DFT results

Task: estimate the r2SCAN+rVV10 result for a C atom (in C3H7AlO; bonded to H, O and 2 C) of the adsorbed product of the step O-H* + O-AlMe(OiPr)* → (O)2Al(OiPr)* + CH4 (earlier: AlMe2(OiPr) monomer binds at O-H and loses Me as CH4) on hydroxylated m-HfO₂(1̄11) with terminal and bridging OH coverages of 2.3 and 2.3 nm⁻² (at a coverage of 0.76/nm²) (remark: the product may have lower forms).
Answer: internuclear distance of the carbon-hydrogen bond 1.10 Å, internuclear distance of the carbon-oxygen bond 1.43 Å, minimum C–C bond length 1.51 Å, maximum bond distance r_max(C–C) 1.52 Å and height h above the top non-H atom of the adsorbate-free slab 1.5 Å